Calculated properties

r²SCAN run on amorphous indium-zinc oxide (5:1 In:Zn), O atom (bonded to 3 In; 3.46 Å from the defect) at an O vacancy (charge +2; the missing O was bonded to 3 In; nearest metals In at 2.3 Å, In at 2.5 Å, In at 3.2 Å, In at 3.6 Å and In at 3.7 Å) (remark: such values missed their lab check; a learned potential made the glass; includes a lasting rearrangement of the glass) finished: ¹⁷O quadrupole coupling constant (C_Q) = -4.08 MHz, quadrupolar asymmetry parameter ηQ = 0.80
r2SCAN on r2SCAN+rVV10 geometries run on vacuum-separated Hf0.5Zr0.5O2 (001) slab containing 6 cation planes and constructed from the antipolar orthorhombic structure (space group Pbca), indexed on a 10.0 × 5.2 × 5.1 Å cell, Hf and Zr in alternate planes, bare, doped with 1 Ge for Hf per 53 Å² cell, dopants in the second cation layer (remark: not checked against measurements) finished: Ge doping energy ΔE with uptake of GeO2 (rutile) and release of HfO2 (monoclinic) = 0.302 eV per Ge, ΔE_vac(doped) − ΔE_vac(undoped) with ΔE_vac taken as dopant-side face minus far face = 0.99 eV
ωB97X-D3(BJ) run on the product complex of the gas-phase ligand exchange Rh(EtCp)(cod) + AlH3 → RhH(cod) + AlH2(EtCp), singlet; cod: 1,5-cyclooctadiene finished: entropy with respect to the infinitely separated reactants (298 K, 1 bar) = -146.3 J/(mol K), bond length d_Rh–Al of the additional bond between the two reacting species = 2.44 Å, Mayer bond order of the additional Rh–Al bond between the two reactants = 0.52, bond length d_Rh–H of the additional bond between the two reacting species = 1.69 Å, Mayer bond order of the additional Rh–H bond between the two reactants = 0.45, Hirshfeld charge of the first reactant fragment = 0.06 e
PBE0-D3(BJ)//ωB97X-D3(BJ) run on dissociative (e,2e) reaction of gas-phase BCl2(NC4H8) leading to neutral BCl2 and structurally rearranged NC4H8⁺, ligand: pyrrolidino (remark: not checked against measurements) finished: thermochemical threshold Eth(0 K) = 10.51 eV
PBEsol ΔSCF on r2SCAN geometries run on beta-gallium oxide, Si at the Ga position paired with Ca at the Ga position, charge 0, on the Ga site with 6 O at 1.94 to 2.07 Å and the Ga site with 4 O at 1.84 to 1.87 Å, atom: Ca with 6 O at 2.20 to 2.30 Å, part of the defect (remark: such values missed their lab check, which had only other elements) finished: Ca 2p core-level shift with respect to Ca_Ga in the -1 charge state = 0.55 eV
DD-r2SCAN run on InGaZnO4 (P2/m), W on In's site next to interstitial O, with its cations ordered, on the In site with 6 O neighbours at a mean 2.19 Å, net spin 0 μB at charge +3 and 1 μB at charge +2, in a metastable form at charge +2 (remark: one charge is never the lowest (negative U)) finished: ε(+3/+2) − Ev = 2.61 eV, Ec − ε(+3/+2) = 1.48 eV
LAK on r2SCAN geometries run on amorphous In-Ga-Zn oxide (In:Ga:Zn = 2:1:3), O atom (bonded to 1 Ga and 2 Zn; 2.84 Å from the defect) at an O vacancy holding one H (charge +1; as H on metal; the missing O was bonded to 1 In, 1 Ga and 1 Zn; nearest metals Zn at 1.9 Å, In at 2.2 Å, In at 3.0 Å, Zn at 3.1 Å and Zn at 3.1 Å) (remark: such values missed their lab check; a learned potential made the glass; includes a lasting rearrangement of the glass) finished: ¹⁷O quadrupole coupling constant (C_Q) = -3.41 MHz
HSE06 on r2SCAN geometries run on amorphous multicomponent oxide with In, Ga and Zn cations in a mole ratio of 1:3:2, O atom (bonded to 1 In, 2 Ga and 1 Zn; to 1 In and 2 Ga without the defect; 3.30 Å from the defect) at an O vacancy (charge +2; the missing O was bonded to 1 In and 2 Ga; nearest metals Ga at 2.4 Å, In at 2.5 Å, Ga at 2.5 Å, Zn at 2.9 Å and Zn at 3.3 Å) (remark: such values missed their lab check; a learned potential made the glass) finished: ¹⁷O quadrupole coupling constant (C_Q) = -3.07 MHz
LAK on r2SCAN geometries run on amorphous gallium-zinc oxide (1:2 Ga:Zn), Ga atom (neighbours O at 1.83, 1.89, 1.91, 1.92 and 2.11 Å; nearest metal Ga at 2.71 Å; 4.63 Å from the defect) at an O vacancy (charge +1; the missing O was bonded to 2 Ga and 1 Zn; nearest metals Zn at 1.4 Å, Ga at 2.1 Å, Ga at 2.5 Å, Ga at 2.7 Å and Ga at 3.3 Å) (remark: a learned potential made the glass; this form is never the stable one in HSE06) finished: integrated s spin density within the atom's PAW sphere = 0.002 electrons, p-orbital spin population in the atom's PAW sphere = 0.000 electrons, atomic d spin population ρd within the PAW radius = 0.001 electrons
r2SCAN-D4/SMD//B3LYP-D4 with no outer waters run on the aqueous conversion of [Sc(C2O4)(OH)(H2O)4] (pentagonal bipyramidal, singlet, ligand bound by 2 carboxyl O) to [Sc(C2O4)(OH)(H2O)3] (octahedral, singlet, ligand bound by 2 carboxyl O), balanced by liquid water; ligand, in any protonation state: oxalate (remark: not checked against measurements) finished: standard free energy change ΔG° at 25 °C = -3.6 kJ/mol
rev-vdW-DF2 on r2SCAN+rVV10 geometries run on amorphous Nb2O5, one Kr atom, at one cell's lowest site, centred 2.72 Å from the nearest atom of the undisturbed glass, closest contact Kr to O 2.92 Å (remark: not checked against measurements; a learned potential made the glass) finished: dissolution energy (referenced to the free gas, negative if favorable) = 0.45 eV
rev-vdW-DF2 run on a 6-atom Sn cluster on bare GaAs(110), lowest form found, unreacted with the surface (remark: the same calculation in r2SCAN+rVV10 missed its lab check; the program warned about an electronic state; the flat form isn't level) finished: average energy per atom needed to remove all atoms of the cluster from the surface to vacuum as free atoms = 3.12 eV
ωB97M-V//ωB97X-D3(BJ) run on gas-phase CO elimination from Mn(SiH3)(CO)5⁻ yielding Mn(SiH3)(CO)4⁻ (remark: not checked against measurements) finished: dissociation energy at 0 K = 0.00 eV
HSE06 ΔSCF run on SiO2/Si0.5Ge0.5(001) strained to Si, Si atom (bonded to 1 H at 1.48 Å, 2 O at 1.62 to 1.64 Å and 1 Si at 2.30 Å; bonded to the added H; at the interface) at interstitial H (charge -1; 1.0 Å into the amorphous SiO2 from the interface) in a stack (remark: atoms' shifts narrowly missed their lab check; one small model of the interface; the alloy is an ordered stand-in; includes a wider rearrangement of the stack; atoms move off their sites; the frozen core made Si's shifts 12% too large in test molecules) finished: defect-induced shift in the Si 2p binding energy of the same atom = -0.77 eV
PBEsol (partly with r2SCAN force constants) + T-matrix and Boltzmann transport run on zinc-blende boron phosphide (#216), F at the P position, charge -1, 1 unpaired electron, F relaxed off the site, no free-carrier scattering, 1e20 defects/cm³ (remark: the same calculation in r2SCAN missed its lab check on dopants that give free carriers; leaves out scattering by the defect's spin or reorientation; from a small supercell, whose images affect the defect strongly) finished: phonon thermal conductivity kph at 300 K for a Casimir length of 20 nm = 23.6 W/(m K), phonon thermal conductivity kph at 300 K for a Casimir length of 100 nm = 46.0 W/(m K), phonon thermal conductivity kph at 300 K for a Casimir length of 1000 nm = 73.3 W/(m K)
r2SCAN on HSE06 geometries run on HZO (#7), Y at the Hf position paired with W at the Hf position, polar orthorhombic phase, Hf and Zr in alternate (001) planes, charge 0, spin 1/2, about C1 symmetry, nucleus: O with 1 W at 2.07 Å, 2 Zr at 2.17 to 2.33 Å and 1 Hf at 2.29 Å, 2.07 Å from the atom with the most spin (remark: in a test radical the isotropic part was over 25% off the all-electron value) finished: ¹⁷O isotropic hyperfine coupling constant = -3.41 MHz, electron–nuclear dipolar coupling constant T for ¹⁷O (A∥ = A_iso + 2T) = -4.76 MHz